First-principles data

compound, symmetry, system, theory, surface formation energy [J/m²]
TmV17B36, P6/mmm, (0001) surface plane, r2SCAN, 3.15
Ti7WSnO, C222_1, (010) surface plane, r2SCAN, 2.36
SrZn5, P6/mmm, (30-31) surface plane, r2SCAN, 0.94
Rb2Zn3O4, C2/c, (110) surface, r2SCAN, 0.42